a Ge vacancy near the interface of SiO2 on Si0.5Ge0.5(001) strained to Si, 2.0 Å into the Si0.5Ge0.5 from interface 2, at a site bonded to 1 Ge + 3 Si | DFT-HSE06 (remark: one site in one model; one charge is only metastable; a nearby site is lower; a lower state of another sort isn't counted; the defect moves or rebonds away from this site; includes a wider rearrangement of the stack; not converged with the cell's size; this method missed its lab check) | vertical transition level relative to the valence band maximum of Si0.5Ge0.5, q = -2 → -1: 0.40 eV | Franck-Condon relaxation energy in charge state -1 after the vertical transition from -2: 0.41 eV | ΔQ (-1/-2): 3.1 amu^½ Å